Simulation summary

reactant-complex minimum on the gas-phase potential energy surface for the oxidative addition IrCl3 + HCl → IrHCl4, spin triplet / ωB97X-D3(BJ) / Cl-H bond length (bond that breaks during the reaction) 1.30 Å / Mayer bond index of the Cl-H bond that the reaction cleaves 0.90 / d(Ir–Cl) for the bond formed by the reaction 2.39 Å / Ir-Cl MBO (bond formed on reaction) 0.49 / d(Ir–H) for the bond formed by the reaction 2.78 Å / Ir-H MBO (bond formed on reaction) 0.00
reactant-complex minimum on the gas-phase potential energy surface for the oxidative addition Ru(C6H6) + HCl → RuH(C6H6)Cl, spin triplet / ωB97X-D3(BJ) / Cl-H bond length (bond that breaks during the reaction) 1.29 Å / Mayer bond index of the Cl-H bond that the reaction cleaves 0.94 / d(Ru–Cl) for the bond formed by the reaction 2.48 Å / Ru-Cl MBO (bond formed on reaction) 0.36 / d(Ru–H) for the bond formed by the reaction 3.11 Å / Ru-H MBO (bond formed on reaction) 0.00
the gas-phase oxidative addition Pt(CH3)2(CO) + HCl → PtH(CH3)2Cl(CO) / ωB97X-D3(BJ) (remark: a species has a lower, rearranged form) / Cl···H separation in the product after cleavage of this bond 3.68 Å / Cl–H Mayer bond order in the product (broken bond) 0.06 / r(Pt–Cl) for the bond formed in the product 2.34 Å / Mayer bond index for the Pt-Cl bond formed in the product 0.72 / r(Pt–H) for the bond formed in the product 1.53 Å / Mayer bond index for the Pt-H bond formed in the product 0.82
the transition state of the gas-phase oxidative addition Rh(C2H4)2(acac) + HCl → RhH(C2H4)2(acac)Cl, singlet path; acac: acetylacetonate / ωB97X-D3(BJ) / breaking chlorine–hydrogen bond distance 1.67 Å / order of the breaking chlorine-hydrogen bond from Mayer analysis 0.39 / incipient Rh–Cl bond distance 2.47 Å / Mayer bond order between the bond-forming Rh and Cl atoms 0.58 / incipient Rh–H bond distance 1.59 Å / Mayer bond order between the bond-forming Rh and H atoms 0.54